First-principles data

crystal; space group; functional; density of states within about 0.2 eV of the Fermi energy [states/eV per atom]; average Fermi velocity [10⁵ m/s]
LaNiZnGe; R3m; WC; 0.675; 3.626